We ran r2SCAN meta-GGA on TaN (tantalum mononitride) (space group P-6m2, No. 187) (WC structure, uniaxial tensile stress along [0001] superimposed on a constant 2 GPa hydrostatic tension, stress and strain measured from the hydrostatically prestressed state) (remark: past the first instability in r2SCAN) and found that its length of the most stretched Ta–N bond at 17.5% tensile strain is 2.382 angstrom, its length of the most stretched Ta–N bond at 20% tensile strain is 2.407 angstrom, its length of the most stretched Ta–N bond at 22.5% tensile strain is 2.433 angstrom, its length of the most stretched Ta–N bond at 25% tensile strain is 2.459 angstrom, its length of the most stretched Ta–N bond at 27.5% tensile strain is 2.486 angstrom and its length of the most stretched Ta–N bond at 30% tensile strain is 2.514 angstrom.